First-principles data

Crystal  Case  Functional  Remark  Result
Si(100)-2×1 with both atoms of every dimer capped by a single H  reaction Si-H* + AlMe3 → Si-AlMe2* + CH4 (ligand exchange on a hydrogen-ended surface), 1.18 nm² cell  HSE06-D3(BJ)//r2SCAN+rVV10  not checked against measurements  E_a (relative to the adsorbed state) 0.93 eV; ΔE_TS with reactants at infinite separation as reference 0.33 eV; ΔE‡_rev (adsorbed products) 1.41 eV; overall barrier height, largest energy difference between any state and a later, higher one, counting desorption 0.93 eV
α-cristobalite SiO2(101) with 4.9 single silanols per nm²  etch step (*CH2)SiF2(CH3) + H2O(g) → *CH3 + SiF2(CH3)(OH)(g) (H2O breaking the last Si-C back bond), 1.63 nm² cell  HSE06-D3(BJ)//r2SCAN+rVV10 with a ωB97M-V cluster correction  r2SCAN+rVV10 missed its lab check on barriers  forward barrier from the adsorbed state 2.43 eV; saddle-point energy relative to the separated-reactant asymptote 1.73 eV; ΔE‡_rev (adsorbed products → TS) 2.81 eV
beta-Si3N4 (0001) surface, 6.0 NH2/nm² + 6.0 NH/nm²  reaction N-H* + InMe3 → N-InMe2* + CH4 (first ligand exchange), 1.50 nm² cell  ωB97M-V//r2SCAN+rVV10  r2SCAN+rVV10 missed its lab check on barriers  E_a (relative to the adsorbed state) 1.54 eV; ΔE_TS with reactants at infinite separation as reference 0.47 eV; ΔE‡_rev (adsorbed products) 1.46 eV
Si0.5Ge0.5(001)-(2×1) at the Si in-plane lattice parameter (ε = −2.0%), otherwise clean  reaction PH2* → PH* + H* (decomposition of an adsorbed fragment; the group's H moves to a surface Si atom that is two bonds from its site, and its P atom bonds to a surface Ge atom that is two bonds from its site) at the two atoms of one dimer (Si-PH2 and Si-H), 2.36 nm² cell  RPBE//r2SCAN+rVV10  r2SCAN+rVV10 missed its lab check on barriers; a state with two lone dangling bonds may have a lower, spin-polarized form; one random arrangement of the alloy; the reference surface relaxed to a lower form  activation barrier 1.02 eV; reverse barrier 0.48 eV
clean strained Ge(001)-(2×1), ε_∥ = −1.5%  reaction SiH4(g) → SiH3* + H* (dissociative adsorption) at the two atoms of one dimer (bare Ge and bare Ge), 2.48 nm² cell  RPBE//r2SCAN+rVV10  r2SCAN+rVV10 missed its lab check on barriers  E_a (relative to the adsorbed state) 0.58 eV; ΔE_TS with reactants at infinite separation as reference 0.81 eV; reverse barrier 1.58 eV; overall energy barrier (largest rise from any state to a later one) 0.81 eV